Calculated properties

## amorphous GeS2, reaction Ge-S + H2O → Ge-OH + H-S of one molecule with one Ge-S bond, at one 2.14 Å bond picked for a low transition state and for a low product, with the attacked Ge bonded to 3 S, and the leaving S to 2 Ge at an angle of 100° to the bond
r2SCAN on r2SCAN+rVV10 geometries results
remark: not checked against measurements; a learned potential made the glass
pre-reaction complex (PRC) formation energy from the free gas molecule and the empty glass host: -1.26 eV

## aqueous Si-Si cleavage reaction between HF and the Si(SiH3)F2-SiH3 cluster model of silicon, 4 further explicit waters, etchant at 1 mol/L, associative path
ωB97M-V/SMD//B3LYP-D4 results
remark: this method missed its lab check
gas-phase electronic component of the free-energy barrier at 25 °C: 106.6 kJ/mol
solvation part of ΔG_act (continuum model, T = 25 °C): -83.5 kJ/mol
ZPE part of the Gibbs barrier (25 °C): -8.9 kJ/mol
thermal enthalpy contribution to the Gibbs free energy of activation at 25 °C: 3.3 kJ/mol
entropic contribution (−TΔS‡) to the Gibbs free energy of activation at 25 °C: 46.6 kJ/mol

## bare amorphous InGaZnO4, etch step PF3(g) → F (on 1 In and 1 Zn) + PF2 (on 1 O) (PF3 breaking its P-F bond), 1.16 nm² cell
r2SCAN+rVV10 results
remark: one patch of a glass that a learned potential made; charges from the smooth valence density
Bader charge on the reacting In in the TS: 1.85 e
Bader charge on the reacting O in the TS: -1.19 e
Bader charge on the reacting P in the TS: 2.32 e
Bader charge on the reacting F in the TS: -0.82 e

## the reaction (CH3)3CNH2* → (CH3)3CNH* + H* on Si-terminated Mo3Si(110)
harmonic transition-state theory on r2SCAN+rVV10//rev-vdW-DF2 results
remark: the same calculation in rev-vdW-DF2 missed its lab check on barriers
log10 of the forward rate constant in s⁻¹ at 200 °C: 1.5
log10 of the forward rate constant in s⁻¹ at 300 °C: 3.6
log10 of the forward rate constant in s⁻¹ at 400 °C: 5.1
log₁₀(k_−1/s⁻¹), reverse step, per site with θ = 1 for each reacting adsorbate, T = 300 °C: 3.2
log10 of the reactive sticking probability at 300 °C: -3.2

## CH3CHO on Ir(211)
detailed balance with unit sticking on r2SCAN+rVV10//rev-vdW-DF2 results
remark: the same calculation in rev-vdW-DF2 missed its lab check on binding energies
log10 of the desorption rate constant in s⁻¹ at 200 °C: -2.3
log10 of the desorption rate constant in s⁻¹ at 300 °C: 1.2
log10 of the desorption rate constant in s⁻¹ at 400 °C: 3.5

## gas-phase ion-pair formation e⁻ + AuMe3 → AuMe2⁻ + CH3⁺ + e⁻
PBE0-D3(BJ)//ωB97X-D3(BJ) results
remark: not checked against measurements
thermochemical threshold Eth(0 K): 9.12 eV

## clean Cu(111), C atom (in C2H5S; bonded to 2 H, C and S) of the adsorbed product of the step EtSH → SEt* + H* (EtSH dissociates at a bond to H), coverage 1.14 per nm²
RPBE ΔSCF on r2SCAN+rVV10 geometries results
remark: its lab check passed, but had no case like this; the product may have lower forms
C 1s binding energy (referenced to the Fermi level, calibrated to one measured line): 284.59 eV

## Pmn21-HfO2 (polar orthorhombic) as a freestanding (100) slab 3 cation layers thick, indexed on a 3.4 × 5.1 × 3.8 Å cell, bare
HSE06 on r2SCAN+rVV10 geometries results
remark: not checked against measurements; it may have no barrier to the lower form; only metastable; the k-mesh can miss a band edge
E_vac − E_VBM averaged over both surfaces: 5.86 eV
electron affinity averaged over both surfaces: 1.96 eV
calculated bandgap energy (counting any surface states): 3.90 eV

## rearranged form of amorphous SiO2 with F, one impact of a neutral 25 eV Ar atom, incident along the normal, on a line that passes 0.56 Å from F 1.4 Å below the top and 0.92 Å from Si 2.3 Å below the top, slab at 0 K
r2SCAN molecular dynamics results
remark: not checked against measurements; one trajectory, not a mean; a learned potential made the glass
Ar reflection angle (from the surface normal): 52 degrees
deflection angle of the reflected Ar from its incoming direction: 128 degrees

## isolated neutral He–He atom pair, lowest electronic state found, spin-unrestricted
scalar-relativistic CCSD(T) results
remark: unlike r2SCAN's
2M_S at R = 0.35 Å: 2

## CH3CH(CH3)CH3 adsorbed on Ru/Si-terminated CsCl-type RuSi(110)
rev-vdW-DF2 results
remark: this method missed its lab check on binding energies
harmonic free energy of adsorption at 10 Pa and 200 °C: 0.62 eV
harmonic free energy of adsorption at 10 Pa and 300 °C: 0.84 eV
harmonic free energy of adsorption at 10 Pa and 400 °C: 1.07 eV

## gaseous LuF3, name: lutetium trifluoride
CCSD(T)//ωB97X-D3(BJ) results
remark: not checked against measurements
vertical ionisation energy (VIE): 14.06 eV
adiabatic ionisation energy: 12.79 eV
EA_vert: 0.88 eV
EA_ad: 1.23 eV
VDE (anion): 1.40 eV